r²SCAN on r²SCAN+rVV10 geometries gives a slab model of the orthorhombic Pca21 ZrO2 (011) surface (free-standing, 8 cation layers) (polar axis along c, each face with 3 extra O in peroxide form per 38 Å² surface cell) (remark: not checked against measurements; includes the effect of the field from its faces' net charge; the bare film is only metastable) an adsorption energy per O atom as peroxide, relative to the bare film and O2 (negative if favorable) of 0.450 eV.